Simulation summary

| crystal | case | theory | remark | result |
|---|---|---|---|---|
| orthorhombic (Pca2_1) Hf0.5Zr0.5O2(001) ferroelectric capacitor with W(110) electrodes at zero bias | 8 cation planes thick, ordered alloy, bcc W strained to fit the film, abrupt single-domain model, polarization counted from cubic fluorite, with Mo in place of all the outermost cations and 1 O added for each outermost cation at its top interface, polarized toward the top interface, at the interface that the polarization points toward | r2SCAN+rVV10 | not checked against measurements; the film reconstructed here | out-of-plane separation Δz between the film's outermost cations and the electrode's terminating plane 2.68 angstrom; rumpling of the electrode's first atomic plane 0.31 angstrom; electrode Bader charge (half nearest the interface) 7.82 e/nm²; mean QTAIM charge of the outermost O atoms in the film -1.05 e; maximum protrusion of film oxygen beyond the film's outermost cations 1.51 angstrom |
| a shorted capacitor of polar (Pca21) Hf0.5Zr0.5O2 (111) between Rh(111) electrodes | 6 cation planes thick, ordered alloy, fcc Rh strained to fit the film, abrupt single-domain model, polarization counted from cubic fluorite, with 1/2 F added for each outermost cation at its top interface, polarized toward the top interface, at the interface that the polarization points toward | r2SCAN+rVV10 | not checked against measurements; the film became distorted at an interface; the film reconstructed here | out-of-plane separation Δz between the film's outermost cations and the electrode's terminating plane 3.10 angstrom; rumpling of the electrode's first atomic plane 0.24 angstrom; electrode Bader charge (half nearest the interface) 1.09 e/nm²; mean QTAIM charge of the outermost F atoms in the film -0.76 e; mean QTAIM charge of the outermost O atoms in the film -1.26 e; maximum protrusion of film fluorine beyond the film's outermost cations 1.18 angstrom |
| MFM capacitor at 0 V (ferroelectric: tetragonal P4mm BaTiO3 (001), both electrodes: Pt (001)) | 25 cation planes, terminated by BaO, fcc Pt lattice-matched to the film, abrupt interfaces, single-domain polarization, at the negatively bound-charged (P-tail) interface | r2SCAN+rVV10 | not checked against measurements | out-of-plane separation Δz between the film's outermost cations and the electrode's terminating plane 2.67 angstrom; rumpling of the electrode's first atomic plane 0.45 angstrom; electrode Bader charge (half nearest the interface) -0.03 e/nm²; mean QTAIM charge of the outermost O atoms in the film -1.18 e; maximum protrusion of film oxygen beyond the film's outermost cations 0.34 angstrom |